{"compound": "LaPTe", "system": "(010)-oriented slab, about 8 Å thick (on the ordered crystal's own axes), with S for the outermost Te", "method": "HSE", "calculated Eg (direct) [eV]": 0.418}